Simulation summary

At the HSE06 level, Pb on Al's site in InAl3P4 in P-43m (an ordered alloy) (remark: this method missed its lab check on levels) shows an emission FWHM at room temperature for hole capture in charge state 0 of 0.30 eV. According to HSE06, Hf on Al's site next to Sc on Al's site in wurtzite AlN in P63mc (in its lowest form at each charge) (remark: not checked against measurements) has a P_min (q = +1, EF at VBM), lowest principal value of the elastic dipole tensor Pij (P > 0 for expansion) of 18.0 eV, an intermediate principal value of the elastic dipole tensor (positive = expansive) for charge state +1, Fermi level at the VBM of 20.0 eV and a largest principal value of the elastic dipole tensor in charge state +1 with the Fermi level at the VBM (positive for lattice expansion) of 20.8 eV. According to harmonic transition-state theory on optB88-vdW//rev-vdW-DF2, the elementary step CH3F* + * → CH3* + F* on NiAl(100) with Al termination (remark: the same calculation in rev-vdW-DF2 missed its lab check on barriers; a structure isn't fully relaxed; the program warned about an electronic state) has a log10 of the forward rate constant in s⁻¹ at 200 °C of 11.8, a log10 of the forward rate constant in s⁻¹ at 300 °C of 12.1, a log10 of the forward rate constant in s⁻¹ at 400 °C of 12.3, a log₁₀(k_−1/s⁻¹), reverse step, per site with θ = 1 for each reacting adsorbate, T = 300 °C of -16.8 and a log10 of the reactive sticking probability at 300 °C of -0.1. According to HSE06-D3(BJ)//r2SCAN+rVV10, the ligand transfer O* + PCl3 → O-PCl2* + Cl*, which hands Cl to a top Ti atom (originally bonded to 5 O) on (110)-oriented rutile TiO2 with a bare surface (A = 1.15 nm² per surface cell) (remark: not checked against measurements; its electronic state is in doubt; sensitive to the slab's thickness; the surface has already gained unpaired spins) has an energy of adsorption before the reaction step (negative if bound) of -0.65 eV. According to PBEsol on HSE06 geometries, Ga at the Si position next to Cl at the C position in 4H-silicon carbide in P63mc (4H polytype, charge +1, spin 1/2, on the hexagonal site of C and the hexagonal site of Si, about Cs symmetry, nucleus: Si with 4 C at 1.88 to 1.90 Å and 1 Si at 2.63 Å, 2.63 Å from the atom with the most spin, mean of 2 alike) (remark: the isotropic part lacks core polarization) has an A_iso(²⁹Si) of -30.3 MHz and an anisotropic part b of the silicon-29 hyperfine interaction (where A∥ = a + 2b) of -1.10 MHz. According to r2SCAN with semicore states, an In atom (bonded to 6 O at 2.13 to 2.52 Å) in amorphous indium gallium zinc oxide with an atomic ratio of In:Ga:Zn = 3:2:1 (melt-quench model no. 5, without defects) (remark: such values missed their lab check, which had only other elements; a learned potential made the glass) has a ¹¹⁵In NMR quadrupolar coupling parameter C_Q of -86 MHz. According to ωB97M-V//r2SCAN+rVV10, the reaction Ga* + 3 F* + HNMe2(g) → GaF2(NMe2)(g) + HF(g) at the added Ga atom (originally bonded to 6 F) on GaF3(01-12) with one added GaF3 unit (A = 2.01 nm² per surface cell) (remark: r2SCAN+rVV10 missed its lab check on which materials etch) has an overall reaction energy, normalized per atom removed of 3.01 eV. At the HSE06 level, Mn at the Ga position next to Be at the Ga position in gallium nitride (charge +1, spin 1, about Cs symmetry, nucleus: Be with 3 N at 1.73 Å, part of the defect, 3.43 Å from the atom with the most spin) shows a principal hyperfine value of Be-9, smallest in magnitude of 0.03 MHz, a ⁹Be hyperfine tensor principal value intermediate in absolute size of 0.04 MHz and a largest-magnitude principal ⁹Be hyperfine value of -0.85 MHz. According to r²SCAN, Au diffusion via vacancies in osmium in P63/mmc (replacing osmium, with an osmium-site vacancy as its partner) (remark: this method missed its lab check on differences between solutes) has an activation energy of diffusion with equilibrium vacancies of 5.84 eV and an extrinsic diffusion activation energy (fixed vacancy concentration) of 2.56 eV. At the r2SCAN on r2SCAN+rVV10 geometries level, a free-standing (100) film of 7 cation layers cut from rock salt (Fm-3m) MgO (3×3 cell, bare, doped with 1 Sr for Mg per 79 Å² cell, dopants in the second cation layer) (remark: not checked against measurements) shows a solution energy (taking up rock-salt SrO and giving off rock-salt MgO) of 2.835 eV per Sr and a change in the vacuum level difference across the slab relative to the undoped slab (surface closer to the dopants minus surface farther away) of 0.04 eV. According to GGA-PBEsol, the band of the antisymmetric C-H stretch of CH3 bonded to N (2 modes per cell) at the reacting site after the step NMe2* → NMe* + CH3* (earlier: NMe2 is adsorbed alone) on bare Mo(110) (1.1 nm² cell) (remark: such values missed their lab check in r2SCAN+rVV10; the product may have lower forms) has a mean harmonic wavenumber weighted by IR intensity of 2980 cm-1. At the rev-vdW-DF2 level, CH3CH2I on the hfac-covered Rh(111) surface (1.3 hfac nm⁻²) (1.57 nm² cell, hfac: hexafluoroacetylacetonate) (remark: this method missed its lab check on clean surfaces; the clean surface's cell may differ in width) shows a change in adsorption energy relative to the clean surface (positive = weaker binding) of -0.27 eV. According to r²SCAN, Ru substituting for W at the coincidence interface of tetragonal WSi2(110) with N-terminated TiN(111) (solute on the most compressed W site, one per 0.71 nm², 4:9 cell match, 0.2° rotation, TiN strain 1.2% and 0.4%) (remark: not checked against measurements; an idealized interface, with no sites tried inside the TiN) has a segregation energy relative to a substitutional site in bulk WSi2 (negative = favorable segregation) of -0.69 eV. At the r²SCAN level, a S-site vacancy next to Ti at the Mo position in molybdenite (molybdenum disulphide) in P63/mmc (2H polytype, experimental lattice constants, charge state -2) (remark: such values missed their lab check, which had only other elements) shows a S 2p binding energy shift from the defect-free crystal in the initial-state approximation, for one atom 2.5 Å from the defect centre (lower value of 2 site types at this distance) of -1.41 eV, an average initial-state S 2p core-level shift (CLS, binding-energy scale) from pristine bulk for 2 atoms in the shell 2.5 Å from the defect center, higher in value of the shell's 2 environments of -1.27 eV, a Mo 3d binding-energy shift from the defect-free crystal in the initial-state approximation (average of 2 atoms 2.5 Å from the defect center) of -1.13 eV, a S 2p binding-energy shift from the defect-free crystal in the initial-state approximation (average of 2 atoms 3.3 Å from the defect center) of -0.79 eV, a S 2p binding-energy shift from the defect-free crystal in the initial-state approximation (average of 2 atoms 3.4 Å from the defect center) of -1.27 eV and a Mo 3d binding-energy shift from the defect-free crystal in the initial-state approximation (average of 2 atoms 3.4 Å from the defect center) of -0.90 eV. According to TASK, a missing O atom near the SiO2-on-4H-SiC interface on the polar faces (model 3) (4.4 Å from the C-face 4H-SiC (000-1) interface (interface 2) into the amorphous SiO2, bonded to 2 Si) (remark: one site in one model; a metastable level in HSE06; the same calculation in HSE06 missed its lab check) has an E(+2/+1) − EV in terms of the 4H-SiC valence band edge of 0.04 eV. According to GGA-PBEsol, randomly located aluminum vacancy defects (V_Al) in triniobium aluminide in Pm-3n (concentration 25% on the aluminum sublattice, 6.2 per 100 sites overall) (remark: the lattice partly rebuilt itself on relaxing; not fully relaxed) has a density of 7.43 g/cm^3 and a relative volume difference from the pristine crystal with the same number of sites (uncertain by 0.5 percentage points or more) of -3.0 %.